{"compound": "S substituting for Al at the Σ5 (310)[001] symmetric tilt grain boundary in L12 Al3Sc", "system": "substituting for Al 1.9 Å from the boundary plane, one solute atom per 1.06 nm²", "method": "r2SCAN", "remark": "not checked against measurements", "energy of the segregated solute minus that of the solute on a substitutional site in bulk Al3Sc [eV]": -1.60}